Calculated properties

| formula | system | theory | remark | adsorption energy E_ads of the reactant (negative = exothermic) [eV] | ΔE from infinitely separated reactants to infinitely separated products [eV] | net energy change from isolated reactants to isolated products at the most favorable site examined [eV] | ΔE (separated reactants → adsorbed products, before desorption) [eV] | E_des of the gas-phase product [eV] |
|---|---|---|---|---|---|---|---|---|
| α-cristobalite SiO2(101) with a single-silanol density of 4.9 nm⁻² | reaction Sn-O-H* + TiCl4 → Sn-O-TiCl3* + HCl (next cycle's ligand exchange; following O-H* + SnCl4 → O-SnCl3* + HCl and then O-SnCl3* + H2O → O-SnCl2(OH)* + HCl and then O-SnCl2(OH)* + H2O → O-SnCl(OH)2* + HCl and then O-SnCl(OH)2* + H2O → O-Sn(OH)3* + HCl; the grafted Sn is bonded to one O and one OH of the surface), simulation cell of area 1.63 nm² | HSE06-D3(BJ)//r2SCAN+rVV10 | not checked against measurements; the starting surface has a lower form | -1.12 | -0.34 | -0.53 | -0.77 | 0.42 |